DFT results

When La$_{2}$ScTaO$_{7}$ (Cmmm, no. 65) is calculated with PBE, the m$_{e}$* is 1.87 mₑ.
When SnSiO$_{4}$ (C222$_{1}$, no. 20) is calculated with RPBE, the m$_{e}$* is 0.62 mₑ.
When 14H-silicon carbide ((0001) biaxial strain, ε$_{∥}$ = -3.6%, ε$_{⊥}$ = 0) is calculated with GLLB-SC, the m$_{e}$* is 0.57 mₑ. As measured, unstrained SiC (α, P63mc) has an electron mass of 0.6 m_e (averaged effective mass).
When LaLuAl2O6 (I-42m) is calculated with r2SCAN, the m$_{e}$* is 0.73 mₑ.
We ran optB88-vdW on WMoS$_{3}$Se (P3m1, no. 156) ((0001) plane strained biaxially by -1%) and found that its m$_{e}$* is 0.59 mₑ.
When Ti2Si3C5 (R3m) is calculated with r2SCAN (remark: doubtful), the m$_{e}$* is 0.75 mₑ.
When PbSrZr2O6 (P4/mmm) is calculated with BLYP (remark: doubtful), the m$_{e}$* is 0.88 mₑ.
We ran LAK on Hf$_{2}$Zr$_{3}$O$_{10}$ (R$\bar{3}$m, no. 166) (uniaxially strained by -1% along [0001]) and found that its m$_{e}$* is 1.06 mₑ.
We ran PBEsol on Sn2GeSi3N8 (Pm) (-1% biaxial strain in the (001) plane) and found that its m$_{e}$* is 0.33 mₑ.
We ran PBE on TaSbO5 (I4mm) and found that its m$_{e}$* is 0.92 mₑ.
We ran LDA on ScInGa$_{2}$O$_{6}$ (R3, no. 146) ((0001) plane strained biaxially by +1.5%) and found that its m$_{e}$* is 0.29 mₑ.
When H$_{3}$AlO$_{3}$ (P2$_{1}$2$_{1}$2$_{1}$, no. 19) ((001) plane strained biaxially by -2%) is calculated with PBE, the m$_{e}$* is 0.42 mₑ.